Computed values

According to GW (G0W0 from r2SCAN), Dy3 Ga1 O6 in No. 36 (remark: 4f levels left out) has a calculated minimum direct band gap of 6.11 eV, a quasiparticle residue at the top of the valence band of 0.78 and a quasiparticle renormalization factor Z at the CBM of 0.84.
According to r2SCAN, Ag4 Ba3 Ca2 in No. 12 has a heat of formation of -0.20 eV atom⁻¹.
According to r2SCAN, Ag2 Ca1 Y1 in No. 123 has a calcium 3d density of states at the Fermi energy per eV per calcium atom of 0.49, an yttrium 4d density of states at the Fermi energy per eV per yttrium atom of 1.27 and a silver 4d density of states at the Fermi energy per eV per silver atom of 0.056.
According to r2SCAN+rVV10, C₁₂H₁₀CoKN₁₀ in No. 15 has a mean Bader charge on potassium atoms of 0.89 e, a mean Bader charge on cobalt atoms of 1.01 e, a mean Bader charge on carbon atoms of 0.76 e, a mean Bader charge on nitrogen atoms of -1.41 e and a mean Bader charge on hydrogen atoms of 0.31 e.
At the r2SCAN shifted to the HSE06 gap level, Hg1 Li2 O4 Si1 in No. 121 shows a RI (long-wavelength limit) of 1.86, a high-frequency dielectric constant of 3.46, a n(589 nm) of 1.91, a birefringence Δn at long wavelengths of 0.080, a 589 nm birefringence of 0.091 and an Abbe value of 23.
At the HSE06 level, Bi1 In1 Na2 O4 in No. 10 shows a calculated minimum direct band gap of 3.26 eV, a calculated band gap with SOC of 2.54 eV and a calculated minimum direct band gap with spin-orbit coupling of 2.98 eV.
At the r2SCAN level, BaH₄I₂O₁₀·2H₂O in No. 15 shows a linear pressure coefficient of Eg of 44.1 meV/GPa, a calculated band gap volume deformation potential of -1.90 eV, a calculated rate of change of the minimum vertical gap with the natural logarithm of volume of -1.94 eV and a modulus of hydrostatic compression of 42.9 GPa.
According to r2SCAN, Zr4Ru5Al in P4/mmm has a mean Zr Bader volume of 12.8 Å3, a mean Ru Bader volume of 21.4 Å3 and a mean Al Bader volume of 7.3 Å3.